DFT results

## molybdenum in Im3̄m, cubic, boron at a substitutional site (BMo)
DFT-PBEsol results
remark: not checked against measurements
formation energy relative to that of B's most stable site: 0.22 eV

## Ti(HCl)NCl₃* formation from Ti(NH)Cl₄* on N/Ti-terminated TiN(100)
r2SCAN+rVV10//rev-vdW-DF2 results
remark: the same calculation in rev-vdW-DF2 missed its lab check; no saddle was found on the path
energy of the proposed path's top above the adsorbed reactant: 1.50 eV

## the aqueous cleavage of the Si-O bond of Si(OH)-O at a corner of the prism Si6O9, on the edge between its two triangles, whose other corners bear H (a cluster model of SiO2) by HF, 3 further explicit waters, etchant at 1 mol/L, associative path
r2SCAN-D4/SMD//B3LYP-D4 results
remark: this method missed its lab check
Gibbs energy barrier at 25 °C (largest rise from the reactants or any minimum reached first): 59.8 kJ/mol
log10 of the Eyring rate per bond in s⁻¹ (25 °C, 1 mol/L of etchant): 2.3

## single Mg atom on freestanding pristine monolayer SnS₂ in the 1T phase
r2SCAN+rVV10 results
remark: this method missed its lab check
binding energy (at its deepest site, against the free atom, positive if bound): 2.35 eV
energy relative to bulk Mg (at its deepest site): -0.53 eV